DFT results

Hf2TiSiO8 in I-4; DFT (r2SCAN); shear modulus 55 GPa; modulus of elasticity in tension 152 GPa
LuCuZnAs₂ (1 0 3) in Pnma; DFT (r2SCAN); vacuum work function 4.11 eV
AgMgBeAlTe₄ in I4̄, carriers: holes; a thermal average over PBEsol's bands (fitted to HSE06's, with spin-orbit coupling); hole transport effective mass m*_σ from HSE06 bands 0.634 m_e
ScTiTaMoC4 in P63mc; DFT (r2SCAN); net magnetization 0.00 Bohr magnetons per atom
Al₂GeTe (1 0 1) in I4̄2d; DFT (r2SCAN) (remark: may be polar); γ_surf 0.84 J m-2
thallic chloride (TlCl₃) in Fddd; DFT (r2SCAN); volume per atom 29.8 Å³ per atom
K2BiTaO6 in Fm-3m; G₀W₀@r²SCAN (with r²SCAN's spin-orbit coupling added); calculated direct bandgap E_g,dir (G0W0 with SOC) 2.76 eV; calculated E_g,dir − E_g (G0W0+SOC) 0.04 eV
ordered Cd₀.₂₅Zn₀.₇₅Se in P4̄3m; hybrid DFT (HSE06); ΔE_f -0.83 eV atom⁻¹
Hg₈S in P6̄2m; r²SCAN+rVV10; calculated density 12.37 g/cm3; crystal binding energy relative to isolated atoms 0.95 eV atom⁻¹; density of states at the Fermi energy 0.301 per eV per atom
AlSi₂C₂N in P6₃mc, temperature: 300; Boltzmann equation in PET-MAD, on a structure that the potential relaxed and DFT didn't; fractional contribution of the wave-like channel to κ_ph at T = 300 K from the BTE using a machine-learning potential (MLP) 0.08 %; 4ph share of the total scattering rate of heat-carrying phonons at 300 K (phonon BTE with an ML potential) 1.5 %; MLIP-BTE mean free path Λ_50 at 50% thermal conductivity accumulation at 300 K 412.2 nm; κ_ph(300 K) along a from Boltzmann transport with a machine-learned force field 300.20 W m⁻¹ K⁻¹; lattice thermal conductivity κ_b at 300 K from BTE calculations with an ML potential 300.20 W m⁻¹ K⁻¹; c-axis lattice thermal conductivity at 300 K from the Boltzmann transport equation with a machine-learned potential 202.53 W m⁻¹ K⁻¹
K₂PbUO₆ in Fm3̄m, temperature: 900, bands: hse06, carriers: electrons, doping: 19; strained cells' stresses (r²SCAN); longitudinal modulus C_L as entered in AMSET 217 GPa
VFeCoBe in F4̄3m, temperature: 300; Boltzmann equation in the hybrid HSE06; average lattice thermal conductivity at 300 K (HSE06) 83.2 W m⁻¹ K⁻¹; HSE06-BTE phonon thermal conductivity at 300 K, minimised over all directions 83.17 W m⁻¹ K⁻¹; ratio of maximum to minimum directional lattice thermal conductivity at 300 K from the Boltzmann transport equation with HSE06 1.00; phonon ⟨Γ/ω⟩ at 300 K (HSE06, BTE) 0.20 %; κ_C/(κ_P + κ_C) at 300 K (phonon BTE, HSE06) 0.00 %
MgPdO₃ in P3̄1c; r²SCAN+rVV10; bulk modulus 168 GPa
LiMgB₃C₃ in P6₃22; DFT (r2SCAN); net magnetization 0.00 Bohr magnetons per atom
mercury(I) molybdate (Hg₂MoO₄) in P2/c; hybrid DFT (HSE06); calculated min. direct gap 4.00 eV; calculated E_gap with SO coupling 3.69 eV; calculated density 6.15 g/cm3; formation energy with respect to competing phases 13 meV atom⁻¹
Ba₃CaMg₅Bi₆ in Cm; DFT (r2SCAN); ΔE_f -0.81 eV atom⁻¹
AuHg₂ (1 1 0) in I4/mcm; DFT (r2SCAN) (remark: perhaps lowered by a distortion); γ_surf 0.39 J m-2
CaCu2Ga8 in I4/mmm, (001) surface; DFT (r2SCAN); γ_surf 0.93 J m-2
LiMg₃Pd₂AgSn₃ in P3m1; r²SCAN+rVV10, from the optical spectrum; intraband plasma frequency 6.18 eV
Ti₇MnFe₁₆Si₈ in R3m; DFT (r2SCAN); ΔE_f -0.46 eV atom⁻¹
Sc3InO6 in Pcca, (101) surface; DFT (r2SCAN); γ_surf 1.37 J m-2
ordered Hg₀.₅Zn₀.₅Te in R3m, temperature: 300, mass of: Hg, mass: 112.4; Boltzmann equation in r²SCAN, with Hg's mass set to 112.4; relative coherence contribution to the lattice thermal conductivity at 300 K (BTE, r2SCAN, one element's mass changed) 4.38 %; Γ_4ph/Γ_total of heat-carrying phonons at 300 K (r2SCAN, BTE, mass of one element changed) 30.4 %; mean free path Λ_50 at which the normalized cumulative κ_lat reaches 0.5 (r²SCAN BTE, one element's mass modified, T = 300 K) 17.6 nm; a-axis lattice thermal conductivity κ_lat at 300 K with mass substitution on one element (r2SCAN, phonon BTE) 2.06 W m⁻¹ K⁻¹; b-axis lattice thermal conductivity at 300 K (BTE, r2SCAN) with the atomic mass of one element changed 2.06 W m⁻¹ K⁻¹; c-axis lattice thermal conductivity at 300 K from the Boltzmann transport equation in r2SCAN with the atomic mass of one element altered 1.80 W m⁻¹ K⁻¹
Zr₃Al in Pm3̄n; DFT (r2SCAN) (remark: the magnetic order is undecided); max. atomic moment 0.06 μ_B; magnetization 0.05 T; abs(P(E_F)) 36 %; energy of the lowest non-ferromagnetic order relative to the ferromagnetic state 2 meV per magnetic atom
AlTi4Si2N8 in R-3m; DFT (r2SCAN); net magnetization 0.00 Bohr magnetons per atom